Compound; Symmetry; Method; Result
hafnium vanadium silicide HfVSi; P-62m, no. 189; optPBE-vdW; magnetization M 0.16 Bohr magnetons per atom
magnesium vanadium oxide Mg2VO3; Immm, no. 71; PBEsol+U; largest single-site spin moment (m_max) 2.461 μ_B
Lu-Co compound LuCo5; P6/mmm, no. 191; PET-OMat-S (machine-learned potential); lowest zone-centre optic mode frequency (negative when imaginary) 69.55 cm-1
TlPtPO6; P312, no. 149; DFT-PBEsol; cell volume per atom 11.0 Å^3/atom